Computed values

## K3Cu3P2 (space group R-3m)
r2SCAN+rVV10 results
density: 3.40 g/cm³
energy above competing phases: -40 meV/atom
cohesive energy: 3.18 eV/atom

## tetragonal CrMnAs (chromium manganese arsenide) (space group P4/nmm)
DFT (r2SCAN) results
density: 5.69 g/cm³
cohesive energy: 3.44 eV/atom

## tetragonal GdYbAl<sub>6</sub> intermetallic (space group I4mm)
DFT (r2SCAN) results
density: 5.29 g/cm³
energy above competing phases: 115 meV/atom
cohesive energy: 3.75 eV/atom
states at Fermi level: 0.53 per eV per atom

## monoclinic PbSnMo<sub>2</sub>S<sub>6</sub> (lead tin molybdenum sulfide) (space group Pc)
r2SCAN+rVV10 results
density: 5.54 g/cm³
energy above competing phases: 27 meV/atom
cohesive energy: 4.51 eV/atom